Crystal & Case & Method & Remark & Result \\
\hline
SiH₃SiHSiH₃(a) → SiH₃SiH(a) + SiH₃(a) at the Si-terminated TaSi₂(10-12) surface & - & rev-vdW-DF2 & the saddle has no imaginary mode on a rigid slab; the saddle is mainly another motion than the bond's breaking; further bonds break past the saddle & Si–Si separation in the transition state of the bond undergoing scission 2.44 Å; q_Bader(ads) at the TS -0.57 e; ZPE correction to Ea,fwd -0.06 eV \\
fragmentation of surface-bound SiH₃SiH into surface-bound SiH₃ and SiH on the silicon-terminated (10-11) face of MoSi₂ in its hexagonal form & - & rev-vdW-DF2 & an earlier saddle may be higher & Si–Si separation in the transition state of the bond undergoing scission 3.05 Å; abs(ν_imag) at the TS, rigid slab 79 1/cm; q_Bader(ads) at the TS 0.00 e; ZPE correction to Ea,fwd 0.01 eV \\
SiH₃SiH₂SiH₂(a) → SiH₃SiH₂(a) + SiH₂(a) at the Si-terminated Mo₅Si₃(110) surface & - & rev-vdW-DF2 & - & Si–Si separation in the transition state of the bond undergoing scission 3.24 Å; abs(ν_imag) at the TS, rigid slab 17 1/cm; q_Bader(ads) at the TS -0.55 e; ZPE correction to Ea,fwd -0.01 eV \\
SiSiSi* dissociation to Si₂* + Si* at the (211) surface of iridium & - & rev-vdW-DF2 & the barrier may be too low, as DFT didn't follow the whole path & Si–Si separation in the transition state of the bond undergoing scission 3.73 Å; abs(ν_imag) at the TS, rigid slab 108 1/cm; q_Bader(ads) at the TS 2.32 e; ZPE correction to Ea,fwd -0.01 eV \\
SiCl₂SiCl₃* dissociation into SiCl₃* and SiCl₂* on the Co/Si-terminated CoSi(100) surface & - & rev-vdW-DF2 & the saddle has no imaginary mode on a rigid slab; the barrier may be far too high, as the path may not begin at the reactant's lowest pose & Si–Si separation in the transition state of the bond undergoing scission 2.76 Å; q_Bader(ads) at the TS -0.27 e; ZPE correction to Ea,fwd -0.02 eV \\
reaction SiH2SiH2* → 2 SiH2* on Ni-terminated δ-Ni2Si(100) (axes b < a < c) & - & rev-vdW-DF2 & - & Si–Si separation in the transition state of the bond undergoing scission 2.90 Å; abs(ν_imag) at the TS, rigid slab 70 1/cm; q_Bader(ads) at the TS 0.52 e; ZPE correction to Ea,fwd -0.03 eV \\
Si₂H₆* → 2 SiH₃* on Si-terminated NiSi₂(111) & - & rev-vdW-DF2 & a lower path, on which other bonds change too, may exist & Si–Si separation in the transition state of the bond undergoing scission 2.61 Å; abs(ν_imag) at the TS, rigid slab 171 1/cm; q_Bader(ads) at the TS 0.04 e; ZPE correction to Ea,fwd -0.05 eV \\
SiH₃SiHSiH₃* → SiH₃SiH* + SiH₃* step on Si-terminated RhSi(011), MnP prototype, with b < a < c & - & rev-vdW-DF2 & - & Si–Si separation in the transition state of the bond undergoing scission 3.03 Å; abs(ν_imag) at the TS, rigid slab 138 1/cm; q_Bader(ads) at the TS 0.31 e; ZPE correction to Ea,fwd -0.02 eV \\
Si₃H₈* → SiH₃SiH₂* + SiH₃* on Ru/Si-terminated RuSi(110) with the CsCl structure & - & rev-vdW-DF2 & the barrier may be too low, as DFT didn't follow the whole path; it probably has a faster way to split & Si–Si separation in the transition state of the bond undergoing scission 3.81 Å; abs(ν_imag) at the TS, rigid slab 57 1/cm; q_Bader(ads) at the TS 0.30 e; ZPE correction to Ea,fwd -0.05 eV \\
the reaction Si2* → 2 Si* on Mo(321) & - & rev-vdW-DF2 & - & Si–Si separation in the transition state of the bond undergoing scission 3.84 Å; abs(ν_imag) at the TS, rigid slab 90 1/cm; q_Bader(ads) at the TS -0.75 e; ZPE correction to Ea,fwd -0.01 eV \\
reaction Si2* → 2 Si* on Ni/Si-terminated NiSi(111) & - & rev-vdW-DF2 & the barrier may be far too high, as the path may not begin at the reactant's lowest pose & Si–Si separation in the transition state of the bond undergoing scission 3.11 Å; abs(ν_imag) at the TS, rigid slab 23 1/cm; q_Bader(ads) at the TS 0.33 e; ZPE correction to Ea,fwd -0.01 eV \\
the reaction SiSiSi* → Si2* + Si* on Rh(111) & - & rev-vdW-DF2 & - & Si–Si separation in the transition state of the bond undergoing scission 3.42 Å; abs(ν_imag) at the TS, rigid slab 108 1/cm; q_Bader(ads) at the TS 2.22 e; ZPE correction to Ea,fwd -0.01 eV \\
reaction Si3H8* → SiH3SiH2* + SiH3* on Si-terminated C54-TiSi2(111) precovered with 8.8 Si per nm² & cell cross-section 1.36 nm^2 & rev-vdW-DF2 & - & Si–Si separation in the transition state of the bond undergoing scission 2.59 Å; abs(ν_imag) at the TS, rigid slab 151 1/cm; q_Bader(ads) at the TS 0.16 e; ZPE correction to Ea,fwd -0.04 eV \\
the reaction SiH3SiH2* → SiH3* + SiH2* on Sc/Si-terminated ScSi(010) (axes c < a < b) & - & rev-vdW-DF2 & - & Si–Si separation in the transition state of the bond undergoing scission 2.65 Å; abs(ν_imag) at the TS, rigid slab 69 1/cm; q_Bader(ads) at the TS -1.37 e; ZPE correction to Ea,fwd -0.09 eV \\
the reaction SiH3SiH2SiH2* → SiH2SiH2* + SiH3* on Si-terminated Mo3Si(110) & - & rev-vdW-DF2 & - & Si–Si separation in the transition state of the bond undergoing scission 2.69 Å; abs(ν_imag) at the TS, rigid slab 114 1/cm; q_Bader(ads) at the TS -0.41 e; ZPE correction to Ea,fwd -0.03 eV \\
reaction Si2H6* → 2 SiH3* on Si-terminated CoSi2(111) precovered with 1.8 PF3 per nm² & cell cross-section 1.12 nm^2 & rev-vdW-DF2 & - & Si–Si separation in the transition state of the bond undergoing scission 2.60 Å; abs(ν_imag) at the TS, rigid slab 164 1/cm; q_Bader(ads) at the TS 0.12 e; ZPE correction to Ea,fwd 0.00 eV \\